Simulation summary

At the LDA level, β-GaSe (+2% biaxial strain in (0001), no Poisson relaxation) shows an E(ε) − E(0) of 7.040 meV per atom and a mean biaxial stress (tension positive) of 2.375 GPa. According to PET-MAD-S 1.6 (machine-learned potential), Ti2CN (space group P4/mmm) (+1.6% uniaxial strain parallel to [100]) (remark: without LO-TO splitting) has a highest phonon wavenumber at q = 0 (without LO–TO splitting) of 578 cm-1. According to SevenNet-0 (machine-learned potential), RhAg4 (space group I4/m) has an average volume per atom of 17.2 Å3/atom. According to PBE+D3(BJ), ordered In0.125Ga0.625Al0.25Te (space group P3m1) has a density of 5.207 g/cm3, an average distance from each atom to its closest neighbor of 2.602 Å, a lattice parameter along the a axis of 4.101 Å, a lattice constant c of 33.68 Å and an average Te-site bond length (3 nearest neighbors) of 2.703 Å. According to r2SCAN, MoSi3C4 (space group P3m1) has an average volume per atom of 10.9 Å3/atom. According to HSE06@PBE, Ba2PCl (space group R-3m) (+3% uniaxial strain parallel to [1-100]) has a calculated band gap of 1.65 eV. At the PBEsol level, Mn3Ni3Sn2 (space group Amm2) (+2.4% (001) biaxial strain) shows a lattice parameter along the a axis of 4.302 Å, a lattice parameter b of 5.465 Å, a lattice constant c of 9.126 Å, a density of 8.953 g/cm3, an average distance from each atom to its closest neighbor of 2.518 Å and a shortest bond length from Ni to its first coordination sphere of 2.477 Å. According to rev-vdW-DF2, ordered PbS0.5Se0.25Te0.25 (space group Pm) (+0.75% (100) biaxial strain) has a harmonic mean of the directional hole effective masses of 0.226 m₀, an E(ε) − E(0) of 0.593 meV per atom and a mean biaxial stress (tension positive) of 0.413 GPa.